{"compound": "ordered Ga0.5Al0.5N", "space_group": "No. 156", "method": "HSE06@PBE", "calculated band gap [eV]": 4.0}
{"compound": "yttrium bismuth antimonide Y2BiSb", "space_group": "No. 123", "method": "DFT-PBE", "calculated band gap [eV]": 0.0}